formula & symmetry & functional & result \\
\hline
Co$_{2}$HfGe$_{2}$ & I4/mmm, #139 & SevenNet-l3i5 (machine-learned potential) & formation energy -0.5 eV per atom \\
Rb2KCu3P2 & R-3m & HSE12 & calculated bandgap energy 2.4 eV \\